Computed values

According to transition-state theory on rev-vdW-DF2//r2SCAN+rVV10, the reaction AlEt3 → AlEt2* + Et* (AlEt3 = triethylaluminium) at a full inhibitor layer of aniline (bound by aniline → C6H6N* + ½ H2; 1.9 per nm²) on clean (0001) surface of ruthenium (1.57 nm² surface unit cell, gas-phase pressure of 10 Pa) (remark: not checked against measurements; from a constrained structure, not a true saddle; with estimated vibrations) has a Arrhenius activation energy of the reaction from the adsorbed state (250 °C) of 0.66 eV, a log10 of the rate constant of the reaction from the adsorbed state in s⁻¹ (250 °C) of 6.7, a log10 of the reverse rate constant in s⁻¹ (250 °C) of 1.1 and a log10 of the reaction probability per collision (250 °C) of 0.0.
According to transition-state theory on HSE06-D3(BJ)//r2SCAN+rVV10, the reaction [C4H10O3Si]H* + Ru(EtCp)2 → [C4H10O3Si]Ru(EtCp)* + EtCpH (Ru(EtCp)2 = bis(ethylcyclopentadienyl)ruthenium) at a full inhibitor layer of butyltrihydroxysilane (bound by Si(nBu)(OH)3 + NH2* → SiC4H11O3* + NH3; 3.4 per nm²), less one molecule per cell, on non-crystalline Si3N4 with 4.3 surface NH2 and 4.3 surface NH per square nanometer (1.16 nm² surface unit cell, gas-phase pressure of 10 Pa) (remark: not checked against measurements; its edge-sharing tetrahedra may be unusually reactive; one patch of a glass that a learned potential made; the reference layer relaxed to a lower form; the slab has a lower form; with estimated vibrations) has a Arrhenius activation energy of the reaction from the adsorbed state (250 °C) of 2.44 eV, a log10 of the rate constant of the reaction from the adsorbed state in s⁻¹ (250 °C) of -10.6, a log10 of the reverse rate constant in s⁻¹ (250 °C) of 5.5, a Arrhenius activation energy of desorption of the gaseous product (250 °C) of 1.57 eV, a log10 of the rate constant of desorption of the gaseous product in s⁻¹ (250 °C) of 3.3 and a log10 of the forward rate per site in s⁻¹, ignoring the reverse reaction (250 °C) of -13.4.
At the transition-state theory on ωB97M-V//r2SCAN+rVV10 level, the reaction O-H* + HfCl4 → O-HfCl3* + HCl at a full inhibitor layer of 3-hexyne (bound by hexyne + H* → C6H11*; 2.5 per nm²) on amorphous HfO2 film surface with an areal OH density of 6.7/nm² (1.19 nm² surface unit cell, gas-phase pressure of 10 Pa) (remark: not checked against measurements; includes a rearrangement of the surface; one patch of a glass that a learned potential made; with estimated vibrations) shows a Arrhenius activation energy of the reaction from the adsorbed state (250 °C) of 1.37 eV, a log10 of the rate constant of the reaction from the adsorbed state in s⁻¹ (250 °C) of -0.1, a log10 of the reverse rate constant in s⁻¹ (250 °C) of 11.0, a Arrhenius activation energy of desorption of the gaseous product (250 °C) of 0.16 eV, a log10 of the rate constant of desorption of the gaseous product in s⁻¹ (250 °C) of 12.7 and a log10 of the reaction probability per collision (250 °C) of 0.0.
At the transition-state theory on rev-vdW-DF2//r2SCAN+rVV10 level, the reaction O-H* + Ru(tmm)(CO)3 → O-Ru(CO)3(tmm·H)* (Ru(tmm)(CO)3 = tricarbonyl(trimethylenemethane)ruthenium) at a full inhibitor layer of (dimethylamino)trimethylsilane (bound by SiMe3(NMe2) + H* → SiC3H9* + C2H7N; 2.8 per nm²) on amorphous SiO2 with 4.1 OH per nm² (1.45 nm² cell, gas at 10 Pa) (remark: not checked against measurements; an unconfirmed saddle; one patch of a glass that a learned potential made; the slab has a lower form; with estimated vibrations) shows a Arrhenius activation energy of the reaction from the adsorbed state (250 °C) of 2.94 eV, a log10 of the rate constant of the reaction from the adsorbed state in s⁻¹ (250 °C) of -16.4, a log10 of the reverse rate constant in s⁻¹ (250 °C) of 6.7 and a log10 of the forward rate per site in s⁻¹, ignoring the reverse reaction (250 °C) of -26.5.
At the transition-state theory on rev-vdW-DF2//r2SCAN+rVV10 level, the reaction [C6H5N]H* + Mo(NMe2)4 → [C6H5N]Mo(NMe2)3* + HNMe2 (Mo(NMe2)4 = tetrakis(dimethylamido)molybdenum) at a full inhibitor layer of aniline (bound by aniline + OH* → C6H6N* + H2O; 4.5 per nm²) on amorphous Al2O3 film surface with an areal OH density of 7.2/nm² (1.11 nm² surface unit cell, gas-phase pressure of 10 Pa) (remark: not checked against measurements; from a constrained structure, not a true saddle; one patch of a glass that a learned potential made; the slab has a lower form; with estimated vibrations) shows a Arrhenius activation energy of the reaction from the adsorbed state (250 °C) of 6.00 eV, a log10 of the rate constant of the reaction from the adsorbed state in s⁻¹ (250 °C) of -48.4 and a log10 of the reaction probability per collision (250 °C) of -62.6.
At the transition-state theory on r2SCAN+rVV10 level, the reaction [C2H3O2]* + Mo(NtBu)2(NMe2)2 → NMe2* + [C2H3O2]Mo(NtBu)2(NMe2)* (Mo(NtBu)2(NMe2)2 = bis(tert-butylimido)bis(dimethylamido)molybdenum) at a full inhibitor layer of acetic acid (bound by AcOH → C2H3O2* + ½ H2; 5.6 per nm²) on pristine (100) surface of TiN (1.78 nm² surface unit cell, gas-phase pressure of 10 Pa) (remark: not checked against measurements; from a constrained structure, not a true saddle; its electronic state is in doubt; with estimated vibrations) shows a Arrhenius activation energy of the reaction from the adsorbed state (250 °C) of 3.83 eV, a log10 of the prefactor of the reaction from the adsorbed state in s⁻¹ (250 °C) of 8.6 and a log10 of the rate constant of the reaction from the adsorbed state in s⁻¹ (250 °C) of -28.3.
According to transition-state theory on rev-vdW-DF2//r2SCAN+rVV10, the reaction HfCp2Cl2 → C10H9Cl2Hf* + H* (by C-H scission; HfCp2Cl2 = dichlorobis(cyclopentadienyl)hafnium) at a full inhibitor layer of (dimethylamino)trimethylsilane (bound by SiMe3(NMe2) → SiC5H14N* + ½ H2; 2.0 per nm²) on clean (110) surface of tungsten (1.48 nm² surface unit cell, gas-phase pressure of 10 Pa) (remark: not checked against measurements; from a constrained structure, not a true saddle; the inhibitors move aside, over an unknown barrier; the top may be a constrained point on the way into the layer; with estimated vibrations) has a Arrhenius activation energy of the reaction from the adsorbed state (250 °C) of 0.70 eV, a log10 of the rate constant of the reaction from the adsorbed state in s⁻¹ (250 °C) of 5.3, a log10 of the reverse rate constant in s⁻¹ (250 °C) of 0.2 and a log10 of the reaction probability per collision (250 °C) of -8.6.
At the transition-state theory on rev-vdW-DF2//r2SCAN+rVV10 level, the reaction O-H* + RuO4 → O-RuO3(OH)* on amorphous Ta2O5 with 4.7 OH per nm² (1.27 nm² cell, gas at 10 Pa) (remark: this method missed its lab check on sticking probabilities; a lower path may exist; one patch of a glass that a learned potential made; the slab has a lower form) shows a Arrhenius activation energy of the reaction from the adsorbed state (250 °C) of 1.28 eV, a log10 of the rate constant of the reaction from the adsorbed state in s⁻¹ (250 °C) of -1.4, a log10 of the reverse rate constant in s⁻¹ (250 °C) of 10.2 and a log10 of the forward rate per site in s⁻¹, ignoring the reverse reaction (250 °C) of -8.8.
At the transition-state theory on rev-vdW-DF2//r2SCAN+rVV10 level, the reaction Hf(NMe2)4 → Hf(NMe2)3* + NMe2* (Hf(NMe2)4 = tetrakis(dimethylamido)hafnium) at a full inhibitor layer of benzotriazole (bound by benzotriazole → C6H4N3* + ½ H2; 4.7 per nm²) on clean (111) surface of copper (1.48 nm² surface unit cell, gas-phase pressure of 10 Pa) (remark: not checked against measurements; a surface atom is drawn up, over an unknown barrier; from a constrained structure, not a true saddle; with estimated vibrations) shows a Arrhenius activation energy of the reaction from the adsorbed state (250 °C) of 3.62 eV, a log10 of the rate constant of the reaction from the adsorbed state in s⁻¹ (250 °C) of -24.9 and a log10 of the reaction probability per collision (250 °C) of -39.5.